LDA run on Ba2BiTaO6 (R-3, #148), K atom occupying a Ba lattice site (KBa), 1-in-6 replacement (remark: doubtful) finished: net magnetic moment of the simulation cell (spin only) = 0.002 Bohr magnetons, largest atomic spin magnetic moment = 0.000 Bohr magnetons